- Ta3Pd in Cmmm, (100) surface, 6.9 Å film: mBEEF (remark: doubtful: it includes the strain energy of another functional's geometry) surface energy σ 2.64 J m-2
- MnS$_2$O$_6$F$_2$ in P$\bar{3}$, no. 147, atomically thin sheet, 2 layers: r2SCAN+D3(BJ) ionisation energy 6.56 eV
- LaZnGe$_2$ in Cmcm, no. 63: SevenNet-l3i5 (machine-learned potential) formation energy from the elements -0.57 eV/atom
- YbZnSn, (11-20) film, about 9 Å thick: PBEsol work function φ 3.79 eV